compound & symmetry & system & method & remark & change in net magnetic moment per vacancy [Bohr magnetons] \\
\hline
monoclinic Ag2CdSiTe2S2 & C2 & v(Ag)⁰ defect & r2SCAN+rVV10 & - & 0.00 \\
L10 PtZn & P4/mmm & neutral Zn vacancy & DFT-r2SCAN & - & 0.00 \\
MnCoGe4 & I4/m & neutral Mn vacancy & DFT-r2SCAN & - & 3.35 \\
hexagonal GeO2 & - & v(Ge)⁰ defect & DFT-r2SCAN & - & 0.00 \\
LaPd6Sn4 & P-6m2 & neutral Sn vacancy & DFT-PBEsol & - & 0.00 \\
tetragonal Cs4RhO5 & I4 & v(O)⁰ defect & DFT-r2SCAN & - & 0.00 \\
InSbSe & Pm & neutral Se vacancy & r2SCAN+rVV10 & - & 0.00 \\
Ca2Pt3Si5 & Ibam & neutral Pt vacancy & DFT-r2SCAN & - & 0.00 \\
wurtzite-derived orthorhombic ZnSnN2 & Pna21 & v(Zn)⁰ defect & DFT-r2SCAN & - & 0.00 \\
trigonal Mn5Co6Ge & P-3m1 & v(Co)⁰ defect & DFT-r2SCAN & - & 1.57 \\
orthorhombic ordered Mg0.25Cd0.75S & Pmn21 & v(Cd)⁰ defect & r2SCAN+rVV10 & - & 0.00 \\
cubic RbK2BiSe3 & P213 & v(Se)⁰ defect & r2SCAN+rVV10 & - & 0.00 \\
orthorhombic Ra2BiFeS5 & Pnma & v(Bi)⁰ defect & r2SCAN+rVV10 & - & 1 \\
FeCoSi2 & P21 & neutral Co vacancy & DFT-r2SCAN & - & -1.07 \\
tetragonal LiMn3O6 & I41/amd & v(O)⁰ defect & DFT-r2SCAN & - & 0.00 \\
orthorhombic CdAlSbTe & Pmm2 & v(Te)⁰ defect & r2SCAN+rVV10 & - & 0.00 \\
orthorhombic Ca3Pd6Bi5 & Immm & v(Bi)⁰ defect & DFT-r2SCAN & - & 0.00 \\
orthorhombic ZnInAsSe & I212121 & v(Se)⁰ defect & DFT-r2SCAN & - & 0.00 \\
rhombohedral PbSb2Te4 & R-3m & v(Te)⁰ defect & r2SCAN+rVV10 & - & 0.00 \\
monoclinic Y3Hf4N8 & C2/m & v(N)⁰ defect & DFT-r2SCAN & - & 0.00 \\
orthorhombic Sr3Pt2Zn & Pnma & v(Pt)⁰ defect & DFT-r2SCAN & - & 0.00 \\
luzonite Cu3AsS4 & - & v(Cu)⁰ defect & DFT-r2SCAN & - & 0.00 \\
orthorhombic In2AlN3 & Cmc21 & v(N)⁰ defect & DFT-r2SCAN & - & 0.00 \\
LiSrN & Pnma & neutral N vacancy & DFT-r2SCAN & unsure & 0.00 \\